compound, symmetry, case, functional, T_N^MF (total-energy mapping) [K]
Cs2CrF4, P4/mmm, transition: Néel, "r²SCAN+U fit to orders, mean field", 208